Calculated properties

With r2SCAN, we obtain for Al3NiCo2Zr3 (P-62m) a bulk modulus of 143 GPa.
With r2SCAN, we obtain for Sn3Rh4MgBa2 (P-4m2) a bulk modulus of 86 GPa.
With r2SCAN, we obtain for BaZnGa3 (I-4m2) a bulk modulus of 54 GPa.
Calculations on IrRh3La2P4 (P-4m2) with r2SCAN yield a bulk modulus of 167 GPa.